First-principles data

r²SCAN+D3(BJ) predicts that AsOF (space group Pna21) (+3% uniaxial strain along [001], other dimensions held) has an E_strain of 1.173 meV per atom and a tension-positive uniaxial stress of 0.734 GPa.

DFT-r2SCAN gives Pb3CdTe4 (space group Pmmm) (+2% biaxial strain in the (001) plane) an E_strain of 6.771 meV per atom and an average of the two in-plane principal stresses (tension taken as positive) of 1.583 GPa.

DFT-PBEsol predicts that PbSn2Ca3Te6 (space group C2/m, monoclinic) (+0.5% biaxial strain in the (001) plane) has an E_strain of 0.427 meV per atom and an average of the two in-plane principal stresses (tension taken as positive) of 0.429 GPa.

DFT-PBEsol predicts that wurtzite cadmium telluride (+3% biaxial strain in the (11-20) plane, other dimensions held) has an E_strain of 16.72 meV per atom and an average of the two in-plane principal stresses (tension taken as positive) of 2.450 GPa.

SCAN+rVV10 gives HgMgS2 (space group R-3m, rhombohedral) (+1% biaxial strain in the (0001) plane, other dimensions held) an E_strain of 1.048 meV per atom and an average of the two in-plane principal stresses (tension taken as positive) of 0.859 GPa.

r²SCAN+D3(BJ) predicts that Mo3WSe8 (space group P-6m2, hexagonal) (+1.5% uniaxial strain along [11-20]) has an E_strain of 2.456 meV per atom and a tension-positive uniaxial stress of 2.519 GPa.

MACE-MPA-0 (machine-learned potential) gives CuPtLa2 (space group Amm2, orthorhombic) (-2.4% biaxial strain in the (100) plane) an E_strain of 4.628 meV per atom and an average of the two in-plane principal stresses (tension taken as positive) of -1.283 GPa.

SevenNet-l3i5 (machine-learned potential) gives ZrSc2N3 (space group Immm, orthorhombic) (-1% uniaxial strain along [010]) an E_strain of 1.445 meV per atom and a tension-positive uniaxial stress of -4.009 GPa.

DFT-r2SCAN predicts that Al3Ga2P3As2 (space group R3m, rhombohedral) (-0.5% biaxial strain in the (0001) plane) has an E_strain of 0.643 meV per atom and an average of the two in-plane principal stresses (tension taken as positive) of -0.972 GPa.

DFT-PBEsol predicts that Ga3InP3Sb (space group Pm, monoclinic) (+2.25% shear strain between [010] and [100]) has an E_strain of 1.336 meV per atom and a shear stress σs of 0.821 GPa.

MACE-MPA-0+D3(BJ) (machine-learned potential) predicts that CdI2-type hafnium diselenide (+3% shear strain between [1-100] and [0001]) has an E_strain of 0.826 meV per atom and a shear stress σs of 0.356 GPa.

CHGNet 0.3.0 (machine-learned potential) gives Ca2Co3Au (space group R-3m) (+2% biaxial strain in the (10-10) plane) an E_strain of 5.102 meV per atom and an average of the two in-plane principal stresses (tension taken as positive) of 2.167 GPa.

PET-OMat-S (machine-learned potential) predicts that GaNi2Y2 (space group Immm, orthorhombic) (-1.5% biaxial strain in the (001) plane) has an E_strain of 3.432 meV per atom and an average of the two in-plane principal stresses (tension taken as positive) of -1.995 GPa.

DFT-PBEsol gives aluminum nitride (space group P4_2/mnm, tetragonal) (-2% biaxial strain in the (110) plane) an E_strain of 12.38 meV per atom and an average of the two in-plane principal stresses (tension taken as positive) of -9.210 GPa.

rVV10 predicts that As4S3O (space group P1, triclinic) (+1.5% biaxial strain in the (001) plane) has an E_strain of 2.362 meV per atom and an average of the two in-plane principal stresses (tension taken as positive) of 1.065 GPa.

DFT-r2SCAN predicts that Bi2CaSrO6 (space group R3, rhombohedral) (-0.75% biaxial strain in the (10-10) plane) has an E_strain of 0.717 meV per atom and an average of the two in-plane principal stresses (tension taken as positive) of -1.023 GPa.

DFT-PBEsol gives h-magnesium oxide (+1.5% biaxial strain in the (11-20) plane) an E_strain of 2.852 meV per atom and an average of the two in-plane principal stresses (tension taken as positive) of 2.780 GPa.

DFT-HSE06 predicts that NbBaP2O8 (space group C2/m, monoclinic) (+2.25% uniaxial strain along [100], other dimensions held) has an E_strain of 1.885 meV per atom and a tension-positive uniaxial stress of 1.832 GPa.

DFT-r2SCAN predicts that calcium peroxide (space group C2/c, monoclinic) (-4.5% biaxial strain in the (001) plane) has an E_strain of 36.28 meV per atom and an average of the two in-plane principal stresses (tension taken as positive) of -10.65 GPa.

DFT-PBEsol predicts that SiGe (space group P-3m1, trigonal) (+1.5% biaxial strain in the (0001) plane, other dimensions held) has an E_strain of 5.871 meV per atom and an average of the two in-plane principal stresses (tension taken as positive) of 2.886 GPa.

PET-OMat-S+D3(BJ) (machine-learned potential) gives AlIn4Sb5 (space group I-4m2, tetragonal) (+0.75% shear strain between [110] and [001]) an E_strain of 0.176 meV per atom and a shear stress σs of 0.206 GPa.

DFT-r2SCAN predicts that LuCuO2 (space group P63/mmc) (-1.5% biaxial strain in the (10-10) plane) has an E_strain of 6.111 meV per atom and an average of the two in-plane principal stresses (tension taken as positive) of -4.584 GPa.

PET-MAD-S 1.6 (machine-learned potential) gives Ga2NP (space group R3m, rhombohedral) (+1% uniaxial strain along [1-100]) an E_strain of 0.803 meV per atom and a tension-positive uniaxial stress of 1.614 GPa.

DFT-r2SCAN predicts that Zn5HgS4Te2 (space group R3, rhombohedral) (+4.5% shear strain between [11-20] and [0001]) has an E_strain of 3.267 meV per atom and a shear stress σs of 0.989 GPa.

DFT-r2SCAN gives AlInN2 (space group R3m, rhombohedral) (-0.8% biaxial strain in the (10-10) plane) an E_strain of 1.881 meV per atom and an average of the two in-plane principal stresses (tension taken as positive) of -2.699 GPa.

rev-vdW-DF2 predicts that Li2RbCs3P2 (space group Pm, monoclinic) (-3% uniaxial strain along [100]) has an E_strain of 0.866 meV per atom and a tension-positive uniaxial stress of -0.267 GPa.

DFT-PBEsol gives RbO2Cl (space group Cmcm, orthorhombic) (-0.5% biaxial strain in the (001) plane) an E_strain of 0.118 meV per atom and an average of the two in-plane principal stresses (tension taken as positive) of -0.188 GPa.

DFT-PBEsol predicts that rock-salt cadmium sulfide (+1% uniaxial strain along [111], other dimensions held) has an E_strain of 0.756 meV per atom and a tension-positive uniaxial stress of 1.276 GPa.

DFT-r2SCAN predicts that AlGaBeSe4 (space group I-4, tetragonal) (+0.8% biaxial strain in the (001) plane) has an E_strain of 0.727 meV per atom and an average of the two in-plane principal stresses (tension taken as positive) of 0.639 GPa.

DFT-PBEsol gives Nb7Ta2 (space group C2/m, monoclinic) (+2% biaxial strain in the (100) plane) (remark: doubtful) an E_strain of 4.970 meV per atom.

SCAN+rVV10 gives Mg2SiO4 (space group Fd-3m) (+1% biaxial strain in the (110) plane) an E_strain of 2.317 meV per atom and an average of the two in-plane principal stresses (tension taken as positive) of 4.253 GPa.

DFT-r2SCAN predicts that anatase titanium dioxide (space group I4_1/amd, tetragonal) (+1.5% shear strain between [100] and [001]) has an E_strain of 0.405 meV per atom and a shear stress σs of 0.759 GPa.